cubic GaAs, oxygen-boron pair (O_As–B_Ga), charge 0, spin 1/2, about C3v symmetry; DD-PBE0 on HSE06 geometries (remark: this charge is never the stable one); net spin on all the As atoms: 0.17 electrons; net spin on all the B atoms: 0.54 electrons; net spin on all the Ga atoms: 0.26 electrons; net spin on all the O atoms: 0.03 electrons
rutile GeO₂ [P4₂/mnm], vacancy-arsenic pair (V_O–As_Ge), charge 0, spin 1/2, about Cs symmetry; PBEsol on HSE06 geometries (remark: this charge is never the stable one); net spin on all the As atoms: 0.09 electrons; net spin on all the Ge atoms: 0.41 electrons; net spin on all the O atoms: 0.50 electrons
wurtzite GaN, iron-arsenic pair (Fe_Ga–As_N), charge 0, spin 5/2, about C3v symmetry; HSE06; net spin on all the As atoms: 0.18 electrons; net spin on all the Fe atoms: 4.00 electrons; net spin on all the Ga atoms: 0.16 electrons; net spin on all the N atoms: 0.66 electrons